Formula, Case, Method, Remark, "Mean cation Bader charge in cation layer 1 (counted from the surface, mean of both faces) [e]", "Mean cation Bader charge in cation layer 2 (counted from the surface, mean of both faces) [e]", "Mean cation Bader charge in cation layer 3 (counted from the surface, mean of both faces) [e]", "Mean cation Bader charge in cation layer 4 (counted from the surface, mean of both faces) [e]", "Mean cation Bader charge in cation layer 5 (counted from the surface, mean of both faces) [e]"
"free-standing GeO2 in the rutile structure (P42/mnm, (001) slab, thickness = 10 cation layers)", "2 by 2 cell, each surface having taken up 4 H2O for every 78 Å²", r2SCAN+rVV10, not checked against measurements, 2.51, 2.59, 2.59, 2.59, 2.59